Simulation summary

dissociation of cyclo[CH<sub>2</sub>CH<sub>2</sub>CHCHCH]* into CpH* and H* on the Mo(110) surface by RPBE//rev-vdW-DF2 (remark: not checked against measurements) -> reaction energy with each species adsorbed separately -0.46 eV
bare Ru(0001), reaction Hf(MeCp)2Me(OMe) → C14H19HfO* + H* (by C-H scission; Hf(MeCp)2Me(OMe) = methoxo(methyl)bis(methylcyclopentadienyl)hafnium) at a full inhibitor layer of ethanol (bound by EtOH → C2H5O* + ½ H2; 5.7 per nm²), 1.57 nm² cell by rev-vdW-DF2//r2SCAN+rVV10 (remark: not checked against measurements) -> reaction energy from the separated reactants to the adsorbed products 0.91 eV